Computed values

monoclinic YNbO₄(010) surface, t_film = 11.1 Å; PBE; electron affinity 3.66 eV
α-quartz GeO₂(0001) surface, t_film = 5.7 Å; PBEsol; electron affinity 6.22 eV
KO₃Cl phase II, Ba_K center, substitution level 1/7; revPBE; largest spin moment on one atom 0.046 μB
V₃Bi₂ (space group No. 166); r2SCAN; energy of formation 0.12 eV per atom